We ran r2SCAN+D3(BJ) on monoclinic AlNbO4 in C2/m (+1.5% uniaxial strain along [010]) (remark: doubtful) and found that its direction-averaged hole mass mh (harmonic mean) is 3.023 m0.
We ran rMS-RPBEl on cytosine monohydrate (C4H7N3O2) in P21/c and found that its direction-averaged hole mass mh (harmonic mean) is 5.252 m0.
We ran DFT (r2SCAN) on Al1 As4 Ga5 P2 in Pmm2 (applied [010]–[001] shear of +5.4%) and found that its direction-averaged hole mass mh (harmonic mean) is 0.194 m0, its ΔE vs. the undeformed cell is 12.64 meV per atom and its shear stress component is 3.421 GPa.
When In4Ga2Se5S in P3m1 (at 2 GPa) is calculated with r2SCAN+D3(BJ), the direction-averaged hole mass mh (harmonic mean) is 0.230 m0.
When scheelite LuVO4 is calculated with DFT-PBEsol, the direction-averaged hole mass mh (harmonic mean) is 1.998 m0.
We ran DFT-PBEsol on B3 In4 P7 in Imm2 and found that its direction-averaged hole mass mh (harmonic mean) is 0.183 m0.
We ran non-SCC DFTB+LJ (tight binding) on monoclinic benzene (C6H6) in P21/c (at 4 GPa) (remark: doubtful) and found that its direction-averaged hole mass mh (harmonic mean) is 6.055 m0.
When Al1 B1 Ga1 Sb3 in Cm is calculated with MS0, the direction-averaged hole mass mh (harmonic mean) is 0.139 m0.
When SnGe3SSe3 in I4mm is calculated with BLYP, the direction-averaged hole mass mh (harmonic mean) is 0.311 m0 and the median of the energy distribution of optical transitions is 2.189 eV.
We ran HSE06+D3(BJ) on C6H10Cl4N4Ni in P-1 (remark: doubtful) and found that its direction-averaged hole mass mh (harmonic mean) is 4.944 m0.
When AgGaS2 in R-3m (+1.5% shear strain between [11-20] and [1-100]) is calculated with r2SCAN+rVV10 (remark: doubtful), the direction-averaged hole mass mh (harmonic mean) is 0.565 m0.
When C4H4Br2 in P-1 is calculated with rVV10, the direction-averaged hole mass mh (harmonic mean) is 2.828 m0.